crystal  system  theory  remark  result
bond-breaking step that turns adsorbed NHN into adsorbed N<sub>2</sub> plus hydrogen adatom on N/Ti-terminated TiN(100)  -  rev-vdW-DF2  the saddle is mainly another motion than the bond's breaking  nitrogen-hydrogen distance in the activated complex (bond being broken) 1.10 Å; imaginary frequency of the transition state (magnitude, rigid slab) 100 1/cm; q<sub>ads</sub>(TS), net Bader charge -0.52 e; ΔZPE‡ (forward) -0.09 eV
surface reaction NH<sub>2</sub>* + O* ⟶ NH* + OH* on the Mo(110) slab  -  rev-vdW-DF2  -  nitrogen-hydrogen distance in the activated complex (bond being broken) 1.39 Å; length of the forming H-O bond in the transition state 1.22 Å; imaginary frequency of the transition state (magnitude, rigid slab) 1420 1/cm; q<sub>ads</sub>(TS), net Bader charge -1.59 e; ΔZPE‡ (forward) -0.16 eV
Ta(NH<sub>2</sub>)F<sub>2</sub>* → Ta(NH)F<sub>2</sub>* + H* on the N-terminated ε-TaN(10-11) surface  -  rev-vdW-DF2  -  nitrogen-hydrogen distance in the activated complex (bond being broken) 1.36 Å; imaginary frequency of the transition state (magnitude, rigid slab) 1521 1/cm; q<sub>ads</sub>(TS), net Bader charge 0.06 e; ΔZPE‡ (forward) -0.17 eV
decomposition of surface-bound NH<sub>3</sub> to surface-bound NH<sub>2</sub> and H on Rh(111) with 6.0 coadsorbed NH per nm²  1.01 nm² cell  rev-vdW-DF2  -  nitrogen-hydrogen distance in the activated complex (bond being broken) 1.74 Å; imaginary frequency of the transition state (magnitude, rigid slab) 460 1/cm; q<sub>ads</sub>(TS), net Bader charge -0.22 e; ΔZPE‡ (forward) -0.23 eV